1. Fe5SiAs in P4/mmm, -3% biaxial strain in the (001) plane, other dimensions held: GGA-PBEsol total magnetic moment per atom 1.18 μB/atom
2. Al6WO12 in R-3, at 6 GPa: r²SCAN atomic volume 8.8 A^3/atom
3. antifluorite Li2Te in Fm-3m: SevenNet-0 (machine-learned potential) (remark: without LO-TO splitting) maximum zone-center phonon frequency (no LO-TO splitting) 240 cm^-1
4. ordered In0.6Al0.4As0.2Sb0.8 in R3m, at a pressure of 2 GPa: HSE12 calculated energy gap 0.65 eV
5. Zn5In2S8 in I-4m2: GGA-PBEsol enthalpy of formation -0.73 eV atom⁻¹
6. V2MoTi in Immm: PET-OMat-S (machine-learned potential) atomic volume 14.8 A^3/atom
7. CsCl2 in C2/m: PET-OMat-S (machine-learned potential) atomic volume 42.5 A^3/atom
8. Ag2ZnSiTe4 in I-42m: r2SCAN+D3(BJ)-ATM atomic volume 29.5 A^3/atom
9. Al5Sn in Cmmm: r²SCAN enthalpy of formation 0.15 eV atom⁻¹
10. TiTa2W in Immm: r²SCAN density of electronic states g(E) within roughly 0.4 eV on either side of the Fermi level 1.094 states/eV per atom, largest normal-mode wavenumber at the simulation cell's Brillouin-zone center 239.9 cm^-1
11. Y2ZnGeN4 in I-4: DFT-LDA hole eff. mass (directional harmonic avg.) 1.947 m0, arithmetic mean of the Voigt and Reuss shear moduli 35.83 GPa, polycrystalline Young's modulus (Hill) 99.25 GPa, elastic stiffness c11 194.6 GPa, elastic stiffness c12 128.1 GPa
12. CdZn3SeTeS2 in Amm2: GGA-PBEsol atomic volume 23.4 A^3/atom